cubic perovskite ZrBaO₃, As replacing O, 1-in-24 replacement | GGA-PBEsol | net spin magnetization integrated over the cell: 1 μB | maximum spin magnetic moment on a single atom: 0.388 μB
Al₂MgO₄ (No. 141), Fe replacing Mg, 1-in-4 replacement | r²SCAN | net spin magnetization integrated over the cell: 4 μB | maximum spin magnetic moment on a single atom: 3.567 μB
Al₅In₂P₃As₄ (No. 160), Si replacing P (next to 4 Al), 1-in-9 replacement | r²SCAN (remark: doubtful) | net spin magnetization integrated over the cell: 0.998 μB
GaIn₂TeSe₂ (No. 156), Si replacing Ga (next to 1 In and 3 Se), 16.7% Si-doped | r2SCAN+D3(BJ) (remark: doubtful: the moment doesn't fit the electron count, so bands are partly filled on this k-mesh) | net spin magnetization integrated over the cell: 0.500 μB | maximum spin magnetic moment on a single atom: 0.059 μB
tetragonal LaVO4 (I41/amd), Na substituting for V, 1 in 6 | GGA-PBEsol (remark: doubtful: two programs disagree under PBEsol) | net spin magnetization integrated over the cell: 2 μB | maximum spin magnetic moment on a single atom: 0.576 μB
RhSbS₃, Ni replacing Rh in a sheet, 1-in-8 replacement | DFT-LDA (remark: doubtful: the moment doesn't fit the electron count, so bands are partly filled on this k-mesh) | net spin magnetization integrated over the cell: 1.5 μB | maximum spin magnetic moment on a single atom: 0.930 μB
Al₆Ca₄O₁₃ (No. 217), As replacing O (3-fold site), 1-in-26 replacement | GGA-PBEsol | net spin magnetization integrated over the cell: 1 μB | maximum spin magnetic moment on a single atom: 0.383 μB
Y2S2Se (Immm), As substituting for S, 1 in 14 | DFT-LDA | net spin magnetization integrated over the cell: 1 μB | maximum spin magnetic moment on a single atom: 0.614 μB
thortveitite-type Sc₂Ge₂O₇ (No. 12), vanadium replacing Ge, 1-in-6 replacement | GGA-PBEsol | net spin magnetization integrated over the cell: 1 μB | maximum spin magnetic moment on a single atom: 0.719 μB
TiMnTe4 (P-3m1), Sn substituting for Ti, 1 in 4 | r²SCAN (remark: doubtful) | net spin magnetization integrated over the cell: 11.99 μB
CrIn₂ScO₆ (No. 146), Sn replacing Cr, 1-in-4 replacement | DFT-LDA (remark: doubtful: the moment doesn't fit the electron count, so bands are partly filled on this k-mesh) | net spin magnetization integrated over the cell: 9.114 μB | maximum spin magnetic moment on a single atom: 2.990 μB
NiCN2 (Cmcm), O substituting for N, 1 in 16 | vdW-DF2 (remark: doubtful) | net spin magnetization integrated over the cell: 0.008 μB | maximum spin magnetic moment on a single atom: 1.166 μB
TiLu₂MgO₆ (No. 14), Sc replacing Ti, 1-in-4 replacement | r²SCAN | net spin magnetization integrated over the cell: 0.992 μB | maximum spin magnetic moment on a single atom: 0.101 μB
Zr₂Hf₃S₆Se₄ (No. 156), neutral Se vacancy defect (site 3 of 4), 45-atom host supercell | rVV10 | net spin magnetization integrated over the cell: 1.927 μB | maximum spin magnetic moment on a single atom: 0.299 μB
ZnTlCl₃ (No. 12), neutral Zn vacancy defect, 30-atom host supercell | GGA-PBEsol | net spin magnetization integrated over the cell: 2 μB | maximum spin magnetic moment on a single atom: 0.244 μB
γ-Mg₂GeO₄, Au replacing Ge, 1-in-8 replacement | DFT-LDA | net spin magnetization integrated over the cell: 3 μB | maximum spin magnetic moment on a single atom: 1.030 μB
MgGe₂O₅ (No. 15), Al replacing Ge (4-fold site), 1-in-8 replacement | DFT-LDA (remark: doubtful) | net spin magnetization integrated over the cell: 0.347 μB | maximum spin magnetic moment on a single atom: 0.074 μB
Al₅GaSc₂N₈ (No. 8), neutral Al vacancy defect (site 4 of 4), 64-atom host supercell | DFT-LDA | net spin magnetization integrated over the cell: 2.998 μB | maximum spin magnetic moment on a single atom: 0.461 μB
GaAl4Sb5 (I-4), neutral Cu interstitial, 30-atom cell | vdW-DF-cx (remark: doubtful) | net spin magnetization integrated over the cell: 0.000 μB | maximum spin magnetic moment on a single atom: 0.000 μB
FeRbSe₂ (No. 15), neutral Fe vacancy defect, 32-atom host supercell | DFT-LDA | net spin magnetization integrated over the cell: 2.002 μB | maximum spin magnetic moment on a single atom: 3.198 μB
CrGe₂F₆ (No. 2), neutral Cr vacancy defect, 36-atom host supercell | LDA+U | net spin magnetization integrated over the cell: 10 μB | maximum spin magnetic moment on a single atom: 3.807 μB
Ca₂KO₆I (No. 146), neutral Ca vacancy defect (site 1 of 2), 40-atom host supercell | GGA-PBEsol | net spin magnetization integrated over the cell: 2 μB | maximum spin magnetic moment on a single atom: 0.293 μB
MgBaAsH (No. 129), neutral H vacancy defect, 32-atom host supercell | r²SCAN | net spin magnetization integrated over the cell: 1 μB | maximum spin magnetic moment on a single atom: 0.029 μB
antiperovskite SnCa₃O (No. 221), As replacing Sn, 1-in-8 replacement | r²SCAN (remark: doubtful) | net spin magnetization integrated over the cell: 0.254 μB | maximum spin magnetic moment on a single atom: 0.006 μB
Nb₂LuLaO₈ (No. 3), Cl replacing O (site 1 of 4), 1-in-16 replacement | r2SCAN+D3(BJ) | net spin magnetization integrated over the cell: 1 μB | maximum spin magnetic moment on a single atom: 0.407 μB
YGa6AlN8 (P-42m), neutral N vacancy (next to 3 Ga and 1 Y), 32-atom cell | GGA-PBEsol (remark: doubtful) | net spin magnetization integrated over the cell: 0.429 μB | maximum spin magnetic moment on a single atom: 0.070 μB
wurtzite-stannite HgCu₂SiS₄, Nb replacing Si, 1-in-4 replacement | DFT-LDA | net spin magnetization integrated over the cell: 0.926 μB | maximum spin magnetic moment on a single atom: 0.511 μB
ilmenite TiNiO₃, Mn replacing Ti, 7.14% Mn-doped | r²SCAN (remark: not the ground state) | net spin magnetization integrated over the cell: 31 μB | maximum spin magnetic moment on a single atom: 2.713 μB
AlIn₃As₄ (No. 8), neutral In-on-As antisite (site 4 of 8), 48-atom host supercell | r²SCAN (remark: doubtful: the moment doesn't fit the electron count, so bands are partly filled on this k-mesh) | net spin magnetization integrated over the cell: 0.667 μB | maximum spin magnetic moment on a single atom: 0.089 μB
Sr2UCu2S5 (C2/m), neutral Sr vacancy, 30-atom cell | GGA-PBEsol | net spin magnetization integrated over the cell: 4 μB | maximum spin magnetic moment on a single atom: 1.319 μB
Fe₃Sr₄LiO₁₂ (No. 229), neutral Sr vacancy defect, 40-atom host supercell | HSE12s | net spin magnetization integrated over the cell: 26 μB | maximum spin magnetic moment on a single atom: 3.447 μB
MoMgF₅ (No. 15), Sc replacing Mg, 1-in-4 replacement | GGA-PBEsol (remark: not the ground state) | net spin magnetization integrated over the cell: 11 μB | maximum spin magnetic moment on a single atom: 1.723 μB